formula  space group  case  theory  remark  result
TlScS$_2$  P6$_3$/mmc  p-type transport  HSE06+SOC  -  peak τ-scaled power factor σS²/τ at 900 K 16 ×10¹⁰ W/(m K² s)
LiLa$_2$TaO$_6$  P2$_1$/c  electrons in the conduction band  HSE06+SOC  -  peak τ-scaled power factor σS²/τ at 300 K 8.0 ×10¹⁰ W/(m K² s); peak τ-scaled power factor σS²/τ at 600 K 14 ×10¹⁰ W/(m K² s); peak τ-scaled power factor σS²/τ at 900 K 16 ×10¹⁰ W/(m K² s)
cubic hafnium pyrophosphate  Pa$\bar{3}$  p-type transport  r2SCAN+SOC  The holes are so heavy that they may hop rather than move in bands, which the calculation assumes  peak τ-scaled power factor σS²/τ at 300 K 9.4 ×10¹⁰ W/(m K² s); peak τ-scaled power factor σS²/τ at 600 K 8.8 ×10¹⁰ W/(m K² s); peak τ-scaled power factor σS²/τ at 900 K 9.4 ×10¹⁰ W/(m K² s)
ordered KTe$_{0.5}$S$_{1.5}$  P2$_1$/c  p-type transport  r2SCAN+SOC  The holes are so heavy that they may hop rather than move in bands, which the calculation assumes  peak τ-scaled power factor σS²/τ at 600 K 4.1 ×10¹⁰ W/(m K² s); peak τ-scaled power factor σS²/τ at 900 K 4.6 ×10¹⁰ W/(m K² s)
Zn4InGaO7  P63/mmc  holes  HSE06+SOC  -  peak τ-scaled power factor σS²/τ at 300 K 13 ×10¹⁰ W/(m K² s); peak τ-scaled power factor σS²/τ at 600 K 25 ×10¹⁰ W/(m K² s); peak τ-scaled power factor σS²/τ at 900 K 35 ×10¹⁰ W/(m K² s)
tin disulfide (SnS$_2$)  Fd$\bar{3}$m  p-type transport  HSE06+SOC  -  peak τ-scaled power factor σS²/τ at 300 K 69 ×10¹⁰ W/(m K² s); peak τ-scaled power factor σS²/τ at 600 K 100 ×10¹⁰ W/(m K² s); peak τ-scaled power factor σS²/τ at 900 K 120 ×10¹⁰ W/(m K² s)
Ba$_3$V$_2$Se$_8$  R$\bar{3}$m  p-type transport  r2SCAN+SOC  The undoped crystal's own electrons and holes change the coefficient by 10 μV/K or more up to 10¹⁸ per cm³ at 900 K, and the second set's often at heavier doping and lower temperature too. Those values hang on the gap, and on giving electrons and holes the same relaxation time. r2SCAN usually makes a gap too narrow. HSE06 gives these bands a gap of 1.50 eV  peak τ-scaled power factor σS²/τ at 300 K 8.1 ×10¹⁰ W/(m K² s)
BaAgVS$_4$  P2$_1$/m  p-type transport  HSE06+SOC  -  peak τ-scaled power factor σS²/τ at 600 K 28 ×10¹⁰ W/(m K² s); peak τ-scaled power factor σS²/τ at 900 K 37 ×10¹⁰ W/(m K² s)
cubic titanium pyrophosphate  Pa$\bar{3}$  p-type transport  HSE06+SOC  The holes are so heavy that they may hop rather than move in bands, which the calculation assumes  peak τ-scaled power factor σS²/τ at 300 K 11 ×10¹⁰ W/(m K² s); peak τ-scaled power factor σS²/τ at 600 K 11 ×10¹⁰ W/(m K² s); peak τ-scaled power factor σS²/τ at 900 K 11 ×10¹⁰ W/(m K² s)
CdBr2  P63mc  holes  r2SCAN+SOC  -  peak τ-scaled power factor σS²/τ at 300 K 22 ×10¹⁰ W/(m K² s); peak τ-scaled power factor σS²/τ at 600 K 33 ×10¹⁰ W/(m K² s); peak τ-scaled power factor σS²/τ at 900 K 38 ×10¹⁰ W/(m K² s)
Zn$_2$In$_2$S$_5$  P6$_3$mc  p-type transport  r2SCAN+SOC  The undoped crystal's own electrons and holes change the coefficient by 10 μV/K or more up to 10¹⁹ per cm³ at 600 K and up to 10¹⁹ at 900 K, and the second set's often at heavier doping and lower temperature too. Those values, of which some even have their sign reversed, hang on the gap, and on giving electrons and holes the same relaxation time. r2SCAN usually makes a gap too narrow. HSE06 gives these bands a gap of 0.85 eV  peak τ-scaled power factor σS²/τ at 300 K 8.1 ×10¹⁰ W/(m K² s); peak τ-scaled power factor σS²/τ at 600 K 16 ×10¹⁰ W/(m K² s)
Ba$_3$Co(CN)$_3$  P6$_3$/m  electrons in the conduction band  HSE06+SOC  -  peak τ-scaled power factor σS²/τ at 300 K 4.8 ×10¹⁰ W/(m K² s); peak τ-scaled power factor σS²/τ at 600 K 14 ×10¹⁰ W/(m K² s); peak τ-scaled power factor σS²/τ at 900 K 26 ×10¹⁰ W/(m K² s)